Simulation summary

Formula  Symmetry  System  Functional  Remark  Result
BeZnGe2As4  I-42m  (102) surface  r2SCAN  on (102), next to As and Ge  r2SCAN energy of H₂ fragments coadsorbed on neighboring sites -0.94 eV
Mo3B  Cmcm  -  r2SCAN  -  bulk modulus B 287 GPa
Sn₄Pd₃  C2/m  temperature: 1200  PET-MAD, by classical dynamics at 300 K  -  α_L(300 K) from MD with a universal MLIP 15.2 ×10⁻⁶ K⁻¹
SnTi₂O₆  P-31m  neutral v_Ti  r2SCAN  -  net magnetic moment of the vacancy supercell relative to the pristine supercell 0.00 μB
ZrSrTeO₆  P312  -  HSE06  -  calculated electronic band gap 4.54 eV
RhFeNb₆  Pm-3  (110) surface  r2SCAN+rVV10  -  work function Φ 3.67 eV
Cu2FeO4  Imma  -  r2SCAN+U+rVV10  -  formation enthalpy -0.97 eV per atom
Ga₂Te₃ (gallium(III) telluride)  Cc  -  r2SCAN+rVV10  -  bulk modulus B 30 GPa
ZnK₆S₄  P6₃mc  -  r2SCAN+rVV10  -  formation enthalpy -1.29 eV per atom
Zr₈MnPb₇O₂₄  Pm  -  PBEsol  the magnetic order is undecided  magnetic moment per atom 0.12 μB/atom
ZnBeSi2N4  I-4  -  HSE06  -  formation enthalpy -1.04 eV per atom
Mo₆BiGd₃O₂₄  P1  -  r2SCAN  -  cell volume per atom 13.9 A^3/atom
ordered W₀.₅Mo₀.₅O₂  P-1  -  r2SCANh  -  cell volume per atom 11.2 A^3/atom
ScMn₂O₄  Imma  -  r2SCAN  -  calculated electronic band gap 0.68 eV
AgZn2BO4  Pmn21  -  HSE06  -  calculated electronic band gap 2.40 eV
Bi₇Cs₃Se₁₂  Cm  -  r2SCAN+rVV10  with most of the surface rearranged  dominant facet family's share of the equilibrium crystal shape (ECS) area 23 %
perovskite RuYO₃  -  -  r2SCAN  -  surface oxygen vacancy formation energy 3.59 eV
Tl₃NaS₂  Pmc2₁  -  r2SCAN+rVV10  -  G-modulus 7 GPa; E 20 GPa
GaAcN  R-3m  neutral v_N, N-rich conditions  r2SCAN  -  defect formation energy 2.47 eV
Heusler AlZrCu₂  -  (331) surface  r2SCAN  -  surface energy 1.92 J/m^2
WZr₃N₆  Ia-3  -  HSE06  -  calculated electronic band gap 1.87 eV
AgLuBa₂O₄  P4/mmm  -  r2SCAN  -  formation enthalpy -2.65 eV per atom
SbB₃O₆  C2  gap: HSE06  the Bethe-Salpeter equation (on r2SCAN's bands, from HSE06's gap)  -  energy of the lowest optically active exciton (with E_g from HSE06) 4.71 eV
Co₅MnHf₂B₂  P4/mbm  -  r2SCAN  -  formation enthalpy -0.48 eV per atom
HfBr  R-3m  (0001) surface  r2SCAN+D4  -  work function Φ 2.99 eV
GaRuV₆  P4/mmm  -  r2SCAN  the magnetic order is undecided  largest local moment 0.33 μB; saturation magnetization 0.03 T; absolute spin polarisation at the Fermi level 33 %; energy change from FM to the most stable non-FM ordering 3 meV per magnetic atom
Ba₂ZnP₂O₈  C2/m  (20-1) surface  r2SCAN  -  surface energy 0.53 J/m^2
BaPt2SnBi  P21/m  -  r2SCAN+rVV10  -  cell volume per atom 24.9 A^3/atom
MgCaSrP₂  Cmc2₁  (130) surface  r2SCAN  -  surface energy 0.73 J/m^2
InPt₂Ca₂  C2/c  -  r2SCAN+rVV10  -  crystallographic density D_x 8.71 g/cm³; ΔE vs. competing phases -39 meV/atom; cohesive energy (E_coh) 4.81 eV per atom; Fermi-level density of states 0.31 per eV per atom
CuGa2AsS2  I-4m2  -  HSE06  -  calculated direct band gap 1.14 eV; calculated band gap including spin-orbit coupling 1.12 eV; crystallographic density D_x 4.67 g/cm³; ΔE vs. competing phases 40 meV/atom
MgAl2Te2S2  R-3m  -  HSE06+D3  -  calculated direct band gap 3.64 eV; calculated band gap including spin-orbit coupling 2.70 eV; crystallographic density D_x 3.82 g/cm³; ΔE vs. competing phases 24 meV/atom